{"compound": "gallium nitride", "system": "substitutional Ca on the Ga site complexed with substitutional Mn on the Ga site (Ca_Ga–Mn_Ga), charge +1, spin 1, about Cs symmetry, nucleus: Ga with 4 N at 1.91 to 2.02 Å, 3.25 Å from the atom with the most spin, mean of 2 alike", "method": "DD-PBE0 on HSE06 geometries", "remark": "the isotropic part lacks core polarization", "isotropic hyperfine parameter a(⁶⁹Ga) [MHz]": 22.3, "⁶⁹Ga anisotropic hyperfine parameter b (A∥ = a + 2b) [MHz]": 2.31}
{"compound": "monoclinic gallium oxide", "system": "substitutional Fe on the Ga site complexed with substitutional Si on the Ga site (Fe_Ga–Si_Ga), charge +1, spin 5/2, on the Ga site with 4 O at a mean 1.84 Å and the Ga site with 6 O at a mean 2.00 Å, about Cs symmetry, nucleus: Ga with 4 O at 1.83 to 1.87 Å, 3.34 Å from the atom with the most spin, mean of 2 alike", "method": "DD-PBE0 on HSE06 geometries", "remark": "the isotropic part lacks core polarization", "isotropic hyperfine parameter a(⁶⁹Ga) [MHz]": 3.81, "⁶⁹Ga anisotropic hyperfine parameter b (A∥ = a + 2b) [MHz]": 0.73}
{"compound": "gallium arsenide", "system": "substitutional Hf on the Ga site (Hf_Ga), charge 0, spin 1/2, about D2 symmetry, nucleus: Ga with 4 As at 2.45 to 2.46 Å, 4.04 Å from the atom with the most spin, mean of 4 alike", "method": "r²SCAN on HSE06 geometries", "remark": "another electronic state than HSE06's; the isotropic part lacks core polarization; in a test radical the isotropic part was over 25% off the all-electron value", "isotropic hyperfine parameter a(⁶⁹Ga) [MHz]": 29.4, "⁶⁹Ga anisotropic hyperfine parameter b (A∥ = a + 2b) [MHz]": 0.44}
{"compound": "alpha-alumina", "space_group": "#167", "system": "substitutional Ga on the Al site complexed with substitutional Ga on the Al site (Ga_Al–Ga_Al), charge +1, spin 1/2, about C1 symmetry, nucleus: Ga with 5 O at 1.84 to 2.04 Å, part of the defect, 2.39 Å from the atom with the most spin", "method": "DD-PBE0 on HSE06 geometries", "remark": "the isotropic part lacks core polarization", "isotropic hyperfine parameter a(⁶⁹Ga) [MHz]": -61.1, "⁶⁹Ga anisotropic hyperfine parameter b (A∥ = a + 2b) [MHz]": 1.81}